Simulation summary

TiAu2Zn3 in C2/m | r2SCAN meta-GGA | N_3d(E_F) of Ti in states/(eV·Ti atom): 1.09 | N_5d(E_F) of Au in states/(eV·Au atom): 0.064 | N_3d(E_F) of Zn in states/(eV·Zn atom): 0.007